First-principles data

Hg$_3$Cd$_3$S$_5$Se (P3m1), biaxially strained by -3% in the (0001) plane
functional: DFT-PBEsol
calculated band-gap energy: 0.00 eV